First-principles data

r²SCAN+rVV10 run on a 3-atom Sb cluster on β-Si3N4(10-10) with 4.5 NH2 and 4.5 NH per nm², lowest form found, unreacted with the surface (remark: this method missed its lab check; may include a change of the surface itself) finished: single-atom removal energy, referenced to an isolated adatom on the surface = 2.40 eV